formula; case; functional; remark; result
transition state of the gas-phase ligand exchange SiH(CH3)3 + Si(CH3)3(N(CH3)2) → SiH(CH3)2(N(CH3)2) + Si(CH3)4; reaction path with 2S+1 = 1; ωB97X-D3(BJ); -; "magnitude of the imaginary frequency 258 cm-1; total Hirshfeld charge on the first reactant's atoms -0.13 e"
amorphous In-Ga-Zn oxide (In:Ga:Zn = 1:4:1); "O atom (bonded to 2 In and 1 Zn; 3.62 Å from the defect) at interstitial H (charge +1; as a hydroxyl; nearest metals Ga at 2.3 Å, Zn at 2.3 Å, Ga at 2.4 Å, Ga at 2.5 Å and In at 2.8 Å)"; r2SCAN; "not checked against measurements; a learned potential made the glass; without the cell's charged background, about 0.2 eV higher per unit of positive charge; with the core hole its sign may differ"; "initial-state O 1s binding-energy shift (relative to its element's mean in the defect-free film) -0.25 eV; initial-state O 1s binding-energy shift (relative to the same atom without the defect) 0.11 eV"
reaction Ir(C2H4)2(acac)(g) + 43/2 O3(g) → Ir(s) + 7 CO2(g) + 2 CO(g) + 43/2 O2(g) + 15/2 H2O(g); acac: acetylacetonate; ωB97M(2) with measured sublimation enthalpies; the same calculation in ωB97M-V missed its lab check; reaction enthalpy at 298 K -85.48 eV
gas-phase reaction Ru(EtCp)(dmpd) + Si(NH2)4 → Ru(EtCp)(NH2) + Si(NH2)3(CH(C(CH2)(CH3))2); "second reactant: a molecular model of an amino group; surface modeled: silicon nitride; dmpd: 2,4-dimethylpentadienyl"; r2SCAN-D4//ωB97X-D3(BJ); "not checked against measurements; another of the model's groups binds in the highest saddle, which may lie too low"; transition-state enthalpy at 298 K (relative to the separated reactants, singlet path, step 2 of 2) 220.5 kJ/mol